First-principles data

Task: estimate the HSE06 ΔSCF on r2SCAN+rVV10 geometries result for a C atom (in C3H7AlO; bonded to H, O and 2 C) of the adsorbed product of the step O-H* + O-AlMe(OiPr)* → (O)2Al(OiPr)* + CH4 (earlier: AlMe2(OiPr) monomer binds at O-H and loses Me as CH4) on a-SiO₂ with OH coverage of 4.1 nm⁻² (areal coverage of 0.69 per square nanometer) (remark: not checked against measurements; one small patch, and a learned potential made the glass; the surface is metastable, as it has a lower form; the product may have lower forms).
Answer: C 1s binding energy shift relative to C bonded to H, O and 2 C in gas-phase AlMe2(OiPr) 0.60 eV

Task: estimate the PBEsol ΔSCF on r2SCAN+rVV10 geometries result for a C atom (bonded to 3 H and C; one of 3 alike) of intact adsorbed AlEt3 on a-Si₃N₄ with 4.3 NH₂/nm² and 4.3 NH/nm² (areal coverage of 0.86 per square nanometer) (remark: not checked against measurements; one small patch, and a learned potential made the glass; the surface is metastable, as it has a lower form).
Answer: ΔEB(C 1s) relative to C bound to 3 H and C in the free Al(C2H5)3 molecule -2.23 eV

Task: estimate the HSE06 ΔSCF on r2SCAN+rVV10 geometries result for a C atom (bonded to 2 H, C and Zn) of intact adsorbed ZnEt2 on bare m-HfO₂(1̄11) surface (areal coverage of 0.76 per square nanometer) (remark: not checked against measurements).
Answer: core-level C 1s binding-energy shift (relative to C bonded to 2 H, C and Zn in gaseous ZnEt2) -0.61 eV

Task: estimate the r2SCAN ΔSCF on r2SCAN+rVV10 geometries result for a C atom (bonded to 2 H, C and Al, and to Co of the surface) of intact adsorbed AlEt3 on CoSi₂(111) (bare, Si-Co-Si termination) (areal coverage of 0.91 per square nanometer) (remark: not checked against measurements; at best metastable, as a reacted form is lower).
Answer: core-level C 1s binding-energy shift (relative to C bonded to 2 H, C and Al in gaseous AlEt3, after adding the adsorbate-free surface's work function) -0.15 eV, initial-state part of the C 1s shift (relative to C bonded to 2 H, C and Al in gaseous AlEt3, after adding the adsorbate-free surface's work function) 2.69 eV and final-state (screening) part of the C 1s shift (relative to C bonded to 2 H, C and Al in gaseous AlEt3, after adding the adsorbate-free surface's work function) -2.84 eV

Q: What does PBEsol ΔSCF on HSE06 geometries give for an added C atom (bonded to 1 C at 1.47 Å and 3 Si at 1.70 to 2.06 Å; 6.5 Å into the 4H-SiC from the interface) at interstitial C (charge -2; 6.5 Å into the 4H-SiC from the interface) in a stack of 4H-SiC(112̄0) with an overlayer of SiO₂ (remark: atoms' shifts narrowly missed their lab check; one small model of the interface)?
A: The C 1s BE shift (reference: mean peak position inside defect-free 4H-SiC) is -2.38 eV, the initial-state contribution to the C 1s core-level shift relative to the mean line position inside defect-free 4H-SiC is -2.07 eV and the final-state contribution to the C 1s core-level shift relative to the mean line inside defect-free 4H-SiC is -0.31 eV.

Q: What does HSE06 ΔSCF on r2SCAN geometries give for interstitial C next to interstitial C in 4H-SiC (P63mc) (4H polytype, charge +2, on the C site with 4 Si at 1.88 to 1.90 Å and the C site with 4 Si at 1.89 Å, atom: C with 2 C at 1.29 to 1.41 Å and 2 Si at 1.89 to 1.98 Å, part of the defect) (remark: such values missed their lab check)?
A: The C 1s XPS chemical shift vs. the mean of all carbon sites in the defect-free crystal is 2.72 eV.

Task: estimate the r2SCAN ΔSCF on r2SCAN+rVV10 geometries result for a C atom (in CH3; bonded to 3 H, and to Ge of the surface) of reacted AlMe3 (split into C2H6Al (on Ge) and CH3 (on Ge)) on pristine p(2×2)-reconstructed Ge(100) with buckled dimers (areal coverage of 0.78 per square nanometer) (remark: not checked against measurements; other products may be lower).
Answer: C 1s BE shift from the vapor-phase AlMe3 value for C with bonds to 3 H and Al -0.88 eV, initial-state C 1s binding-energy shift vs. C bound to 3 H and Al in gas-phase trimethylaluminum 1.37 eV and final-state (screening) part of the C 1s shift (relative to C bonded to 3 H and Al in gaseous AlMe3) -2.25 eV

Task: estimate the HSE06 ΔSCF on r2SCAN+rVV10 geometries result for a C atom (in C5H3F6O2; bonded to H, O and 2 C) of reacted hexafluoroacetylacetone (enol) (turned into C5H3F6O2 (with H from the slab, on Si)) on silicon (100) surface in the 2×1 reconstruction with one hydrogen atom bonded to each dimer atom (areal coverage of 0.85 per square nanometer) (remark: not checked against measurements; other products may be lower).
Answer: C 1s ΔBE (ref. C in gas-phase hfacH, bonded to O and 2 C, bonds to non-H atoms 1.23, 1.43 and 1.54 Å) -2.63 eV

Q: What does r2SCAN ΔSCF on r2SCAN+rVV10 geometries give for a C atom (bonded to 3 H and O) of intact adsorbed MeOH on clean MgO(100) (areal coverage of 0.71 per square nanometer) (remark: not checked against measurements)?
A: The C 1s binding energy shift relative to C bonded to 3 H and O in gas-phase methanol is -1.13 eV, the initial-state part of the C 1s shift (relative to C bonded to 3 H and O in gaseous MeOH) is 0.06 eV and the final-state (screening) part of the C 1s shift (relative to C bonded to 3 H and O in gaseous MeOH) is -1.19 eV.

Q: What does PBEsol ΔSCF on r2SCAN+rVV10 geometries give for a C atom (bonded to 3 H and N; one of 2 alike) of intact adsorbed SiH3(NMe2) on clean NiAl(110) (areal coverage of 1.08 per square nanometer) (remark: not checked against measurements)?
A: The core-level C 1s binding-energy shift (relative to C bonded to 3 H and N in gaseous SiH3(NMe2), after adding the adsorbate-free surface's work function) is -0.86 eV.

Q: What does r2SCAN ΔSCF on r2SCAN+rVV10 geometries give for a C atom (in C6H16NSi; bonded to 3 H and C; one of 4 alike) of reacted SiH3(NiPr2) (split into C6H16NSi (on Mo) and H (on Mo)) on pristine Mo(110) (areal coverage of 0.89 per square nanometer) (remark: not checked against measurements; other products may be lower; a charge-transfer final state, so the main line may lie higher)?
A: The C 1s core-electron binding energy shift (ΔCEBE) from C attached to 3 H and another C in an isolated SiH₃(NiPr₂) molecule, with the adsorbate-free slab's work function added is -1.07 eV and the screening contribution to the C 1s binding energy shift with respect to C bound to 3 H and C in gaseous SiH₃(NiPr₂) (adsorbate-free surface work function added) is -1.69 eV.

Task: estimate the r2SCAN ΔSCF on r2SCAN+rVV10 geometries result for a C atom (in C6H18HfN3; bonded to 3 H and N; one of 6 alike) of the adsorbed product of the step O-H* + Hf(NMe2)4 → O-Hf(NMe2)3* + HNMe2 on TiN(111) with a mixed O/OH termination (O:OH = 2:1) filling all sites of the next N layer (areal coverage of 1.08 per square nanometer) (remark: not checked against measurements; an idealized termination; the product may have lower forms; the hole is probably overscreened in this small cell).
Answer: C 1s core-level shift relative to C bonded to 3 H and N in gas-phase Hf(NMe2)4 (adsorbate-free surface's work function added) -1.19 eV and final-state (screening) part of the C 1s shift (relative to C bonded to 3 H and N in gaseous Hf(NMe2)4, after adding the adsorbate-free surface's work function) -1.26 eV

Q: What does HSE06 ΔSCF on r2SCAN+rVV10 geometries give for a C atom (bonded to 3 H and C; one of 4 alike) of intact adsorbed Si(OEt)4 on bare α-Al2O3(0001) (coverage 0.73 per nm²) (remark: not checked against measurements)?
A: The core-level C 1s binding-energy shift (relative to C bonded to 3 H and C in gaseous Si(OEt)4) is 0.67 eV.

Q: What does r2SCAN ΔSCF on r2SCAN+rVV10 geometries give for a C atom (bonded to 3 H and N; one of 6 alike) of intact adsorbed ZrCp(NMe2)3 on pristine Rh(111) (areal coverage of 1.01 per square nanometer) (remark: not checked against measurements)?
A: The ΔBE(C 1s) vs. C bonded to 3 H and N in CpZr(NMe2)3(g), after adding the work function Φ of the adsorbate-free surface is -0.29 eV, the initial-state part of the C 1s shift (relative to C bonded to 3 H and N in gaseous ZrCp(NMe2)3, after adding the adsorbate-free surface's work function) is 2.16 eV and the final-state (screening) part of the C 1s shift (relative to C bonded to 3 H and N in gaseous ZrCp(NMe2)3, after adding the adsorbate-free surface's work function) is -2.45 eV.

Q: What does PBEsol ΔSCF on r2SCAN+rVV10 geometries give for a C atom (bonded to O, and to Ru of the surface) of intact adsorbed CO on clean RuAl(110) (areal coverage of 1.00 per square nanometer) (remark: not checked against measurements)?
A: The C 1s XPS chemical shift referenced to C bonded to O in the free CO molecule after addition of the adsorbate-free surface's work function is -5.90 eV.

Task: estimate the PBEsol ΔSCF on r2SCAN+rVV10 geometries result for a C atom (bonded to 3 H and Al; one of 2 alike) of intact adsorbed AlMe2Cl on Ir(111) with a quarter monolayer of O adsorbed at fcc hollows in a (2×2) pattern (areal coverage of 0.98 per square nanometer) (remark: not checked against measurements; at best metastable, as a reacted form is lower).
Answer: ΔBE(C 1s) vs. C bonded to 3 H and Al in AlMe2Cl(g) (adsorbate-free surface work function added) -1.70 eV

Q: What does RPBE ΔSCF on r2SCAN+rVV10 geometries give for a C atom (in C4HF6; bonded to H and 2 C, and to Ru of the surface) of reacted hexafluorobutadiene (turned into C4HF6 (with H from the slab, on Ru)) on Ru(0001) surface with a monolayer of hydrogen adsorbed at fcc hollow sites (areal coverage of 0.99 per square nanometer) (remark: not checked against measurements; other products may be lower)?
A: The core-level C 1s binding-energy shift (relative to C bonded to 2 C and F in gaseous C4F6, after adding the adsorbate-free surface's work function) is -4.86 eV.

Q: What does PBEsol ΔSCF on r2SCAN+rVV10 geometries give for a C atom (bonded to 2 H and C, and to Zn of the surface) of intact adsorbed GaEt3 on bare a-InGaZnO₄ (areal coverage of 0.86 per square nanometer) (remark: not checked against measurements; one small patch, and a learned potential made the glass; partly dissociated, with a bond stretched by over 18%; at best metastable, as a reacted form is lower)?
A: The core-level C 1s binding-energy shift (relative to C bonded to 2 H, C and Ga in gaseous GaEt3) is 0.43 eV.

Q: What does HSE06 ΔSCF on r2SCAN geometries give for the point defect Hf_{C} in diamond (C) (charge 0, atom: C with 3 C at 1.47 to 1.54 Å and 1 Hf at 1.89 Å, 1.9 Å from the defect) (remark: such values missed their lab check)?
A: The binding-energy shift of the C 1s photoemission peak from its position in the defect-free material is -2.29 eV.

Task: estimate the PBEsol ΔSCF on r2SCAN+rVV10 geometries result for a C atom (in C3H9Si; bonded to 3 H and Si; C-Si 1.92 Å) of reacted SiMe3(NHSiMe3) (split into C3H10NSi (on Ta) and C3H9Si (on Ta)) on TaN(100) (cubic, clean, distorted) (areal coverage of 0.65 per square nanometer) (remark: not checked against measurements; the thin slab distorts; the surface is metastable, as it has a lower form; the slab is probably too thin, so it may be 0.4 eV off; other products may be lower).
Answer: core-level C 1s binding-energy shift (relative to C bonded to 3 H and Si in gaseous SiMe3(NHSiMe3), after adding the adsorbate-free surface's work function) -1.81 eV

Q: What does PBEsol ΔSCF on r2SCAN+rVV10 geometries give for a C atom (in CH3; bonded to 3 H, and to 3 W of the surface) of reacted SiMe3(NHSiMe3) (split into C5H16NSi2 (on W) and CH3 (on W)) on pristine W(110) (areal coverage of 0.88 per square nanometer) (remark: not checked against measurements; other products may be lower)?
A: The core-level C 1s binding-energy shift (relative to C bonded to 3 H and Si in gaseous SiMe3(NHSiMe3), after adding the adsorbate-free surface's work function) is -0.25 eV.

Task: estimate the PBEsol ΔSCF on r2SCAN+rVV10 geometries result for a C atom (bonded to 2 O and C, and to N of the surface) of intact adsorbed acetic acid on bare GaN(10-10) (coverage 1.01 per nm²) (remark: not checked against measurements; at best metastable, as a reacted form is lower).
Answer: ΔEB(C 1s) relative to C coordinated by 2 O and one C in AcOH gas -2.50 eV

Q: What does PBEsol ΔSCF on r2SCAN+rVV10 geometries give for a C atom (in C4H10O3P; bonded to 2 H and 2 C; one of 2 alike) of reacted BuPO3H2 (split into C4H10O3P (on Zr) and H (on O)) on hydroxylated monoclinic ZrO₂(1̄11) surface (4.5 bridging OH/nm²) (areal coverage of 0.75 per square nanometer) (remark: not checked against measurements; other products may be lower)?
A: The core-level C 1s binding-energy shift (relative to C bonded to 2 H and 2 C in gaseous BuPO3H2, 1.52 and 1.52 Å from its heavy neighbours) is -0.82 eV.

Q: What does r2SCAN ΔSCF on r2SCAN+rVV10 geometries give for a C atom (in C4H10N; bonded to 2 H, N and C; one of 2 alike) of reacted Ta(NtBu)(NEt2)3 (split into C12H29N3Ta (on Si and Ti) and C4H10N (on Si and Ti)) on clean C54-TiSi₂(001) (areal coverage of 0.64 per square nanometer) (remark: not checked against measurements; the thin slab distorts; the surface is metastable, as it has a lower form; other products may be lower)?
A: The core-level C 1s binding-energy shift (relative to C bonded to 2 H, N and C in gaseous Ta(NtBu)(NEt2)3, after adding the adsorbate-free surface's work function) is -1.19 eV, the initial-state part of the C 1s shift (relative to C bonded to 2 H, N and C in gaseous Ta(NtBu)(NEt2)3, after adding the adsorbate-free surface's work function) is 0.73 eV and the final-state (screening) part of the C 1s shift (relative to C bonded to 2 H, N and C in gaseous Ta(NtBu)(NEt2)3, after adding the adsorbate-free surface's work function) is -1.92 eV.